Calculated properties

[rev-vdW-DF2] α-cristobalite SiO2(101) with 4.9 single silanols per nm², band of the torsion of OH bonded to Si (the higher in wavenumber of 2 such; one mode per cell) at the reacting site after the step O-H* + SiPh(OMe)3 → O-SiPh(OMe)2* + MeOH, 1.6 nm² cell (remark: not checked against measurements; the product may have lower forms): infrared intensity (per cell, field normal to the surface) = 0.2 km/mol
[PBEsol] otherwise H-covered Si(001)-2×1, band of the antisymmetric deformation of SiH3 bonded to Ge (2 modes per cell) at the reacting site after the step SiH3Cl(g) → SiH3* + Cl* (at neighbouring atoms of two dimers in one row (bare Ge and bare Ge)), 2.4 nm² cell (remark: not checked against measurements; the product may have lower forms; rough, from few k-points): infrared intensity (per cell, summed over both in-plane directions) = 120 km/mol